tetragonal P42/nmc Hf0.5Zr0.5O2 with Ce substituting 6.25% of the cations, clamped to the polar phase's (001) plane at -2% biaxial strain, in its own lowest orientation, one quasi-random Hf15Zr15Ce2O64 cell / r²SCAN+rVV10 (remark: this method missed its lab check) / ΔE vs. polar Pca21 film 33.1 meV per formula unit
P21/c HfO2, clamped to the polar phase's (001) plane at +2% biaxial strain, in its own lowest orientation / HSE06 on r²SCAN+rVV10 geometries (remark: not checked against measurements) / ΔE vs. polar Pca21 film -94.9 meV per formula unit
Sc-doped, O-deficient tetragonal ZrO2 (P42/nmc) with Sc on 6.25% of cation sites and compensating vacancies on 1.56% of O sites, clamped to the polar phase's (111) plane at -1% biaxial strain, in its own lowest orientation, one quasi-random Zr30Sc2O63 cell / PBEsol (remark: the same calculation in r2SCAN+rVV10 missed its lab check) / ΔE vs. polar Pca21 film 4.5 meV per formula unit
Ca:HfO2 in the non-polar Pbcn phase, with Ca on 3.12% of cation sites and compensating V_O on 1.56% of O sites, clamped to the polar phase's (111) plane at +3% biaxial strain, in its own lowest orientation, one quasi-random Hf31CaO63 cell / PBEsol (remark: not checked against measurements) / ΔE vs. polar Pca21 film 36.0 meV per formula unit
Y:ZrO2 in the antipolar Pbca phase, 6.25 cation% Y, with compensating V_O on 1.56% of O sites, clamped to the polar phase's (111) plane at +2% biaxial strain, in its own lowest orientation, one quasi-random Zr30Y2O63 cell / r²SCAN+rVV10 (remark: not checked against measurements) / ΔE vs. polar Pca21 film -3.4 meV per formula unit
tetragonal P42/nmc Hf0.5Zr0.5O2 with Ti substituting 6.25% of the cations, clamped to the polar phase's (111) plane at +1% biaxial strain, in its own lowest orientation, one quasi-random Hf15Zr15Ti2O64 cell / HSE06 on r²SCAN+rVV10 geometries (remark: the same calculation in r2SCAN+rVV10 missed its lab check) / ΔE vs. polar Pca21 film 32.2 meV per formula unit
Ca:ZrO2 in the antipolar Pbca phase, 3.12 cation% Ca, with compensating V_O on 1.56% of O sites, clamped to the polar phase's (111) plane at -1% biaxial strain, in its own lowest orientation, one quasi-random Zr31CaO63 cell / r2SCAN (remark: not checked against measurements) / ΔE vs. polar Pca21 film -12.0 meV per formula unit
Hf0.5Zr0.5O2 with the antipolar Pbca structure, clamped to the polar phase's (001) plane at +1% biaxial strain, in its own lowest orientation, one quasi-random Hf16Zr16O64 cell / PBEsol (remark: not checked against measurements) / ΔE vs. polar Pca21 film -16.4 meV per formula unit
polar orthorhombic (Pca21) ZrO2 with Ba on 3.12% of the cation sites and compensating vacancies on 1.56% of the O sites, clamped to the polar phase's (001) plane at -2% biaxial strain, in its own lowest orientation, one quasi-random Zr31BaO63 cell / r²SCAN+rVV10 (remark: not checked against measurements) / ΔE vs. polar Pca21 film -22.4 meV per formula unit
tetragonal P42/nmc ZrO2 with Ge substituting 6.25% of the cations, clamped to the polar phase's (001) plane at -1% biaxial strain, in its own lowest orientation, one quasi-random Zr30Ge2O64 cell / r2SCAN (remark: the same calculation in r2SCAN+rVV10 missed its lab check) / ΔE vs. polar Pca21 film -12.4 meV per formula unit
polar Pca2₁ HfO2 containing Al on 6.25% of cation sites together with compensating O-site vacancies on 1.56% of O sites, clamped to the polar phase's (001) plane at 0% biaxial strain, in its own lowest orientation, one quasi-random Hf30Al2O63 cell / LDA (remark: not checked against measurements) / ΔE vs. polar Pca21 film 0.0 meV per formula unit
tetragonal P42/nmc HfO2 with Ce substituting 6.25% of the cations, clamped to the polar phase's (001) plane at -1% biaxial strain, in its own lowest orientation, one quasi-random Hf30Ce2O64 cell / r2SCAN (remark: the same calculation in r2SCAN+rVV10 missed its lab check) / ΔE vs. polar Pca21 film 70.3 meV per formula unit
polar Pca2₁ Hf0.5Zr0.5O2 containing Mg on 3.12% of cation sites together with compensating O-site vacancies on 1.56% of O sites, clamped to the polar phase's (111) plane at -3% biaxial strain, in its own lowest orientation, one quasi-random Zr16Hf15MgO63 cell / LDA (remark: not checked against measurements) / ΔE vs. polar Pca21 film 0.0 meV per formula unit
polar orthorhombic (Pca21) Hf0.5Zr0.5O2 with Ga on 6.25% of the cation sites and compensating vacancies on 1.56% of the O sites, clamped to the polar phase's (111) plane at +2% biaxial strain, in its own lowest orientation, one quasi-random Hf15Zr15Ga2O63 cell / HSE06 on r²SCAN+rVV10 geometries (remark: not checked against measurements) / ΔE vs. polar Pca21 film 0.0 meV per formula unit
La:Hf0.5Zr0.5O2 in the antipolar Pbca phase, 6.25 cation% La, with compensating V_O on 1.56% of O sites, clamped to the polar phase's (001) plane at -3% biaxial strain, in its own lowest orientation, one quasi-random Hf15Zr15La2O63 cell / LDA (remark: not checked against measurements) / ΔE vs. polar Pca21 film -76.1 meV per formula unit
Mg:HfO2 in the antipolar Pbca phase, 3.12 cation% Mg, with compensating V_O on 1.56% of O sites, clamped to the polar phase's (001) plane at +3% biaxial strain, in its own lowest orientation, one quasi-random Hf31MgO63 cell / PBEsol (remark: not checked against measurements) / ΔE vs. polar Pca21 film -28.6 meV per formula unit